Computed values

Formula, System, Theory, Remark, Result
melt-quenched amorphous InGaZnO4 (quench rate 3 K/ps), "O atom (bonded to 1 In, 1 Ga and 1 Zn; 3.43 Å from the defect) at interstitial H (charge -1; as a hydroxyl; nearest metals Zn at 2.5 Å, Zn at 2.6 Å, Ga at 2.7 Å, Zn at 2.8 Å and Ga at 3.2 Å)", LAK on r²SCAN geometries, "such values missed their lab check; a learned potential made the glass; metals trap two of the electrons, and in HSE06 such forms are almost never as stable as charge +1; includes a lasting rearrangement of the glass", ¹⁷O quadrupole coupling C_Q (eQV_zz/h) 4.69 MHz
non-crystalline In–Ga–Zn oxide with [In]:[Ga]:[Zn] = 1:2:1, "O atom (bonded to 1 In, 2 Ga and 1 Zn; 2.80 Å from the defect) at interstitial H (charge -1; as H on metal; nearest metals Ga at 1.6 Å, Zn at 2.1 Å, Ga at 2.7 Å, Ga at 3.1 Å and Ga at 3.2 Å)", LAK on r²SCAN geometries, such values missed their lab check; a learned potential made the glass; usually not the lowest form at this charge; includes a lasting rearrangement of the glass, ¹⁷O quadrupole coupling C_Q (eQV_zz/h) -2.51 MHz
amorphous In-Ga-Zn oxide (In:Ga:Zn = 1:1:4), "O atom (neighbours Ga at 1.80 Å (which has 4 O), Zn at 1.97 Å (4 O), In at 2.30 Å (6 O); 2.45 Å from the defect) at interstitial H (charge -1; as H on metal; nearest metals In at 1.8 Å, Ga at 2.4 Å, Zn at 2.6 Å, Zn at 2.7 Å and Ga at 3.3 Å)", LAK on r²SCAN geometries, such values missed their lab check; a learned potential made the glass; usually not the lowest form at this charge, ¹⁷O quadrupole coupling C_Q (eQV_zz/h) -3.83 MHz; asymmetry parameter of the nuclear quadrupole interaction 0.87
amorphous In-Ga-Zn oxide (In:Ga:Zn = 4:1:1), "O atom (bonded to 3 In and 1 Zn; 2.61 Å from the defect) at an O vacancy holding one H (charge -1; as H on metal; the missing O was bonded to 2 In, 1 Ga and 1 Zn; nearest metals Zn at 1.8 Å, In at 1.8 Å, Zn at 2.5 Å, In at 2.7 Å and In at 3.5 Å)", LAK on r²SCAN geometries, "such values missed their lab check; a learned potential made the glass; it may ionize in a larger cell; metals trap two of the electrons, and in HSE06 such forms are almost never as stable as charge +1", ¹⁷O quadrupole coupling C_Q (eQV_zz/h) 2.22 MHz
amorphous In-Zn-O with In:Zn = 1:3, "O atom (bonded to 4 Zn; 3.20 Å from the defect) at interstitial H (charge +1; as a hydroxyl; nearest metals Zn at 2.3 Å, In at 2.7 Å, Zn at 2.7 Å, Zn at 2.8 Å and In at 2.8 Å)", r²SCAN, such values missed their lab check; a learned potential made the glass, ¹⁷O quadrupole coupling C_Q (eQV_zz/h) 1.69 MHz; asymmetry parameter of the nuclear quadrupole interaction 0.63
non-crystalline In–Ga–Zn oxide with [In]:[Ga]:[Zn] = 2:2:1, "O atom (bonded to 2 In and 1 Ga at 1.97 to 2.21 Å), defect-free, melt-quenched sample 5", r²SCAN with semicore states, such values missed their lab check; a learned potential made the glass, ¹⁷O quadrupole coupling C_Q (eQV_zz/h) 1.36 MHz
amorphous In-Ga-Zn oxide (In:Ga:Zn = 4:2:3), "O atom (bonded to 2 In and 2 Ga; 3.71 Å from the defect) at an O vacancy (charge 0; the missing O was bonded to 3 In and 1 Zn; nearest metals In at 1.9 Å, In at 2.2 Å, Zn at 2.3 Å, In at 2.3 Å and Zn at 3.2 Å)", LAK on r²SCAN geometries, such values missed their lab check; a learned potential made the glass; it may ionize in a larger cell, ¹⁷O quadrupole coupling C_Q (eQV_zz/h) 3.49 MHz
non-crystalline In–Ga–Zn oxide with [In]:[Ga]:[Zn] = 2:1:1, "O atom (bonded to 4 In; 3.71 Å from the defect) at interstitial H (charge +1; as a hydroxyl; nearest metals In at 2.6 Å, In at 2.8 Å, In at 2.8 Å, In at 3.0 Å and Ga at 3.1 Å)", HSE06 on r²SCAN geometries, such values missed their lab check; a learned potential made the glass, ¹⁷O quadrupole coupling C_Q (eQV_zz/h) 3.61 MHz